Calculated properties

[DFT (r2SCAN)] tetragonal AlNbTe (P4/nmm), (001) surface: surface energy per unit area = 0.3 J/m2
[r2SCAN+rVV10] tetragonal Cu2MgTiTe4 (P-42m): volume per atom = 29 Å³/atom